Calculations on the As(Ga)–As(Ga) center in cubic gallium(III) arsenide (defect charge of +2) with r2SCAN (remark: such values missed their lab check, which had only other elements; one k-point can split like atoms by about 0.3 eV) yield an initial-state Ga 2p binding-energy shift from the perfect crystal (one atom 3.3 Å from the defect's centre) of 0.49 eV, an initial-state Ga 2p binding-energy shift from the perfect crystal (one atom 3.5 Å from the defect's centre) of 0.73 eV, an initial-state Ga 2p binding-energy shift from the perfect crystal (mean over 4 atoms 5.3 Å from the defect's centre) of 0.42 eV and an initial-state Ga 2p binding-energy shift from the perfect crystal (mean over 2 atoms 6.2 Å from the defect's centre) of 0.22 eV. With r2SCAN, we obtain for the Be(Ga)–S(O) center in monoclinic gallium(III) oxide (charge +1, Ga position with CN 4 and d(Ga–O) = 1.84–1.87 Å, plus O position with CN 3 and d(O–Ga) = 1.84–1.94 Å) (remark: such values missed their lab check, which had only other elements) an initial-state Ga 2p binding-energy shift from the perfect crystal (one atom 2.9 Å from the defect's centre) of 0.23 eV, an initial-state Ga 2p binding-energy shift from the perfect crystal (one atom 3.0 Å from the defect's centre, the lower in value of 2 sorts there) of 0.53 eV, an initial-state Ga 2p binding-energy shift from the perfect crystal (one atom 3.0 Å from the defect's centre, the higher in value of 2 sorts there) of 0.69 eV, an initial-state Ga 2p binding-energy shift from the perfect crystal (one atom 3.1 Å from the defect's centre) of 0.18 eV, an initial-state Ga 2p binding-energy shift from the perfect crystal (one atom 3.2 Å from the defect's centre) of 0.72 eV and an initial-state Ga 2p binding-energy shift from the perfect crystal (one atom 3.9 Å from the defect's centre) of 0.75 eV.